When Ti2ScN (titanium scandium nitride) in No. 166 is calculated with DFT-HSE06, the bulk modulus is 131 GPa.
We ran MACE-MPA-0 (machine-learned potential) on intermetallic Y3Cu3AlIn2 in No. 40 and found that its bulk modulus is 77 GPa.
We ran DFT-PBEsol on Hf4MoN4 (hafnium molybdenum nitride) in No. 87 (lattice fixed to that of Hf4ZrN4) and found that its bulk modulus is 202 GPa.
We ran DFT-r2SCAN on intermetallic SrMgAl4 in No. 191 (lattice fixed to that of SrMgGa4) and found that its bulk modulus is 64 GPa.
We ran PET-OMat-S (machine-learned potential) on intermetallic V2CrRh5 in No. 44 and found that its bulk modulus is 209 GPa.
We ran DFT-PBEsol on intermetallic Pt7Sn in No. 225 and found that its bulk modulus is 258 GPa.
We ran DFT-PBEsol on intermetallic MgZrAu in No. 189 (lattice fixed to that of MgZrPd) and found that its bulk modulus is 108 GPa.
When Sr4As2O in No. 107 is calculated with DFT-PBEsol, the bulk modulus is 51 GPa.
We ran BEEF-vdW on intermetallic CrCo3 in No. 221 and found that its bulk modulus is 251 GPa.
We ran SevenNet-0 (machine-learned potential) on intermetallic NbCo2Pt in No. 123 and found that its bulk modulus is 196 GPa.
We ran PET-OMat-S (machine-learned potential) on intermetallic Ta2CoCu in No. 139 and found that its bulk modulus is 189 GPa.
We ran DFT-PBEsol on Ta2Nb3Pd in Cmmm and found that its bulk modulus is 200 GPa.
We ran DFT-r2SCAN on intermetallic CoCu3 in No. 65 and found that its bulk modulus is 164 GPa.
We ran PET-OMAD-S (machine-learned potential) on MgCdSn2Sb4 (magnesium cadmium tin antimonide) in No. 82 and found that its bulk modulus is 44 GPa.
When UFe2Ge2 (uranium iron germanide) in No. 139 is calculated with MACE-MPA-0 (machine-learned potential) (remark: doubtful: the cell is unstable against strain in DFT), the bulk modulus is 161 GPa.
We ran AM05 on KBaSb in P-62m and found that its bulk modulus is 24 GPa.